{"compound": "InSbTe2", "space_group": "No. 123", "method": "r2SCAN+D3(BJ)", "remark": "doubtful", "heat of formation [eV per atom]": -0.19}
{"compound": "Y2VPO8", "space_group": "No. 119", "method": "GGA-PBEsol", "volume [A^3/atom]": 12.5}
{"compound": "Ba3SSe2", "space_group": "No. 71", "method": "GGA-PBEsol", "calculated direct band gap [eV]": 2.032}
{"compound": "ordered Sr0.5Ca0.5Au", "space_group": "No. 225", "method": "GGA-PBEsol", "softest optical mode frequency at q = 0 (negative if unstable) [cm-1]": 46.55, "electron-phonon coupling constant λ": 0.394, "electron MFP at room temperature [nm]": 8.247}
{"compound": "LaTlSe2", "space_group": "No. 166", "system": "on the lattice of SmTlSe2", "method": "SevenNet-l3i5 (machine-learned potential)", "remark": "without LO-TO splitting", "maximum zone-center phonon frequency (no LO-TO splitting) [cm-1]": 150}
{"compound": "MoSnPb", "space_group": "No. 46", "method": "r²SCAN", "average distance d_avg from Pb to the 15 nearest atoms [Å]": 3.344}
{"compound": "LaTe2", "space_group": "No. 12", "method": "r²SCAN", "remark": "doubtful", "average high-frequency dielectric constant": 11.10, "mean long-wavelength refractive index": 3.332}
{"compound": "PbO2", "space_group": "No. 136", "system": "on the lattice of SnO2", "method": "B3PW91", "calculated energy gap [eV]": 1.58, "experiment": "unstrained PbO2 (β, P42/mnm): optical gap = 1.7 eV"}
{"compound": "KNaCuAs", "space_group": "No. 40", "method": "HSE06", "volume [A^3/atom]": 25.1}
{"compound": "SnGeSb2S5", "space_group": "R3m", "method": "LDA", "volume [A^3/atom]": 22.4}
{"compound": "InGa2P2Sb", "space_group": "No. 44", "method": "B3LYP", "calculated energy gap [eV]": 0.73}
{"compound": "VMnIn2", "space_group": "No. 216", "method": "LDA", "remark": "doubtful", "heat of formation [eV per atom]": 0.43}